{"formula": "C2H6Cl5TaSe", "sg": "Cmc21", "xc": "r2SCAN+rVV10", "computed direct band gap [eV]": 2.489}
{"formula": "Br6 C2 Zn1", "sg": "P2₁/c", "case": "at 2 gigapascals", "xc": "r2SCAN+D3(BJ)", "me* [m₀]": 0.93}
{"formula": "Ge3 N8 Si3", "sg": "R3", "case": "under uniaxial strain of +1.5% in the [0001] direction", "xc": "GLLB-SC", "me* [m₀]": 0.34}
{"formula": "Al7 Ba2 Ir2 Tl1", "sg": "P2/m", "xc": "r2SCAN", "density [g/cm³]": 6.483, "average nearest-neighbor distance ⟨dNN⟩ [Å]": 2.700, "a-axis lattice constant [Å]": 7.885, "b lattice parameter [Å]": 4.140, "cell length c [Å]": 8.309, "angle between the a and c axes of the conventional cell [deg]": 96.37}
{"formula": "Ag2Zn2AlGaTe6", "sg": "P1", "xc": "PBEsol", "remark": "doubtful: the gap is so narrow that the bands may be inverted", "me* [m₀]": 0.07}
{"formula": "In1 Pd2 Sn1", "sg": "P4/mmm", "xc": "PBEsol", "remark": "without LO-TO splitting", "maximum zone-center phonon frequency (no LO-TO splitting) [1/cm]": 179}
{"formula": "Ag1 Bi1 Te2", "sg": "R3m", "expt.": "Ag1 Bi1 Te2 (rocksalt (B1), Fm-3m): band gap 0.3 eV", "xc": "HSE06", "remark": "doubtful: it relaxed to a cell whose proportions differ from the given one's by over 8%", "computed direct band gap [eV]": 1.609}
{"formula": "Hf1 Pt1 S6 V1", "sg": "P3̄1m", "xc": "PET-OMat-S (machine-learned potential)", "remark": "doubtful: it includes the strain energy of another functional's geometry", "ΔE relative to the P312 configuration [meV atom⁻¹]": -25.31}